Ge1 O8 Sn3 in #47, using the HfSn3O8 cell parameters by r2SCAN => computed Eg 0.81 eV
Cs2Rb2OBr2 in I4/mmm by HSE06 => computed Eg 2.08 eV
Bi2Sb2SeTe5 in C2/m by GW (G₀W₀@HSE06) => computed Eg 0.43 eV
B2AsSb in R3m by evGW0@r2SCAN => computed Eg 1.25 eV
Cl5 K2 O1 W1 in #107 by r2SCAN => computed Eg 0.00 eV
Ge2 Ta2 Ti1 Zr1 in #107 by LDA => computed Eg 0.00 eV
beta-Ga2O3, -4.5% (001) biaxial strain, out-of-plane dimension fixed by HSEsol => computed Eg 4.72 eV; vs expt.: unstrained Ga2O3 (C2/m): band gap 4.9 eV (bulk)
InGaO3 in R3c, +1.5% biaxial strain in the (0001) plane by PBE0 => computed Eg 3.91 eV; vs expt.: unstrained InGaO3 (β-Ga2O3 type, C2/m): band gap 3.3 eV (approximate)
Hf1 Se6 Sn1 Zr1 in #146 by HSE06+D3(BJ) => computed Eg 0.48 eV
InAl3P2As2 in P-4m2, +1% uniaxial strain along [110] by DD-RSH-CAM => computed Eg 2.01 eV
B1 N1 Ti2 in #63, [100], [010] shear strain component = +2.25% by HSE06 => computed Eg 0.00 eV
Na1 P1 Rb2 in #194, +1.5% (0001) biaxial strain, out-of-plane dimension fixed by r2SCAN => computed Eg 0.60 eV
theta-Al2O3 in C2/m by HSE06 => computed Eg 6.57 eV; vs expt.: band gap 7.4 eV (θ)
As1 In5 N1 P3 in #44, under uniaxial strain of -2% in the [100] direction by LDA => computed Eg 0.00 eV
Mo1 S2 Se2 V1 in #156, under 4 GPa pressure by HSE12s => computed Eg 0.00 eV
Ge3 Si5 in #160 by r2SCAN => computed Eg 0.65 eV